Calculated properties

A Bi substitutional on Te (Bi_{Te}) in B1 lead monotelluride (1 in 16) was studied in SevenNet-0 (machine-learned potential), where its substitutional energy equals 1.07 eV. Cu substituting for Pt in Cs2PtC2 [P-3m1] (1 in 6) was studied in GGA-PBEsol, where its substitutional energy equals 1.68 eV. A W substitutional on Lu (W_{Lu}) (13-fold site) in Lu8Te [P-62m] (1 in 24) was studied in GGA-PBE, where its substitutional energy equals 2.27 eV. Within GGA-PBEsol, an In substitutional on Ge (In_{Ge}) in GeSiO4 [I4_1md] (1 in 6) is found to have a substitutional energy of 3.55 eV. Within r2SCAN meta-GGA, a Te substitutional on As (Te_{As}) in K2Mg2SbAs [C2/c] (1 in 4) (remark: doubtful) is found to have a substitutional energy of 0.67 eV. Within RPBE, an Au substitutional on Zn (Au_{Zn}) in ZnN2O6 [Pa-3] (1 in 4) (remark: doubtful: it includes the strain energy of another functional's geometry) is found to have a substitutional energy of 4.13 eV. Within MACE-MPA-0 (machine-learned potential), a K substitutional on Ba (K_{Ba}) in double perovskite Ba2ScNbO6 (1 in 6) is found to have a substitutional energy of 3.56 eV. A Sn substitutional on P (Sn_{P}) in CaCd2P2 [P-3m1] (1 in 12) was studied in PBE+D3(BJ) (remark: doubtful: it includes the strain energy of another functional's geometry), where its substitutional energy equals 1.70 eV.